First-principles data

We ran HSE on SrAuIn in Pnma and found that its density of states within about 0.4 eV of the Fermi energy is 0.381 states/eV per atom. When Sr6TaO8 in Fm-3m is calculated with LAK, the density of states within about 0.4 eV of the Fermi energy is 0.268 states/eV per atom. When Sc2HfZr2Co2 in No. 1 is calculated with LDA, the density of states within about 0.4 eV of the Fermi energy is 1.167 states/eV per atom. When Ga5AlN3As3 in No. 156 (+2.4% equibiaxial strain in (0001), other strain components zero) is calculated with GGA-PBEsol, the density of states within about 0.4 eV of the Fermi energy is 0.123 states/eV per atom, the E_strained − E_unstrained is 12.42 meV atom⁻¹ and the ⟨σ_∥⟩ (tension positive) is 4.863 GPa. We ran r²SCAN on D022 VPt3 in I4/mmm (spins alternating (110) planes) and found that its density of states within about 0.4 eV of the Fermi energy is 0.828 states/eV per atom and its maximum spin magnetic moment on a single atom is 1.301 μB. In the lab, VPt3 (phase not stated) shows an ordered moment of 1 μB (for V, 1.7 K, atomically ordered). When TiWCo5CuAl4 in No. 47 is calculated with GGA-PBEsol, the density of states within about 0.4 eV of the Fermi energy is 0.643 states/eV per atom, the spin polarization around the Fermi energy is 7.70 % and the maximum spin magnetic moment on a single atom is 0.449 μB. We ran OFR2 on TaNb2WSe8 in No. 25 and found that its density of states within about 0.4 eV of the Fermi energy is 0.568 states/eV per atom. We ran GAM on Y4GeBiSe2 in No. 74 (Imma chemical order, 46% hetero-pairs) and found that its density of states within about 0.4 eV of the Fermi energy is 0.305 states/eV per atom. When CaFeRhP2 in F222 (F222 order) is calculated with r²SCAN, the density of states within about 0.4 eV of the Fermi energy is 0.451 states/eV per atom and the ΔE relative to the I-4m2 configuration is -28.31 meV atom⁻¹. We ran GGA-PBEsol on ordered Ta0.5Nb0.5W3 in No. 65 (remark: doubtful: it relaxed to a cell whose proportions differ from the given one's by over 8%) and found that its density of states within about 0.4 eV of the Fermi energy is 0.402 states/eV per atom and its ΔE relative to the P4/mmm configuration is -0.032 meV atom⁻¹. When Hf3Zr2VN6 in No. 156 is calculated with AM05, the density of states within about 0.4 eV of the Fermi energy is 0.421 states/eV per atom. When Y2FeCoGe4 in No. 5 is calculated with r²SCAN, the density of states within about 0.4 eV of the Fermi energy is 0.680 states/eV per atom. We ran GGA-PBEsol on Ga3B4N6As in No. 160 (using the Al3B4N6As cell parameters) and found that its density of states within about 0.4 eV of the Fermi energy is 0.048 states/eV per atom. When CoAuInSb in No. 31 is calculated with GGA-PBEsol, the density of states within about 0.4 eV of the Fermi energy is 0.598 states/eV per atom. We ran r²SCAN on Ta3Co4Ge2Si2 in No. 71 (using the Zr3Co4Ge2Si2 cell parameters) and found that its density of states within about 0.4 eV of the Fermi energy is 0.540 states/eV per atom, its G_Hill is 93.06 GPa, its E_Hill is 231.8 GPa, its Poisson's ratio (Voigt–Reuss–Hill average) is 0.246, its polycrystalline P-wave velocity is 5.167 km/s and its polycrystalline transverse sound velocity is 3.000 km/s. When SnCu3O4 in No. 7 is calculated with r²SCAN, the density of states within about 0.4 eV of the Fermi energy is 0.361 states/eV per atom, the spin polarization around the Fermi energy is -66.34 % and the maximum spin magnetic moment on a single atom is 0.378 μB.